Compound & Case & Method & Remark & Average BEC of O along a [e] & Mean Born effective charge Z*bb of O [e] & Mean O Born charge Z* parallel to the c axis [e] \\
\hline
8-formula-unit BaTiO3 perovskite supercell with 2 Na substituted for Ba and 2 Ta for Ti & stress-free SQS, one configuration, sp. gr. Cm, pseudocubic c ≥ b ≥ a & PBEsol on r2SCAN+rVV10 geometries & not checked against measurements & -3.07 & -3.07 & -2.90 \\
perovskite SrTiO3 with 6 Nd for Sr and 6 Al for Ti in 8 formula units & one quasi-random cell, stress-free, space group Amm2, pseudocubic axes a ≤ b ≤ c & PBEsol on r2SCAN+rVV10 geometries & not checked against measurements & -2.54 & -2.53 & -2.53 \\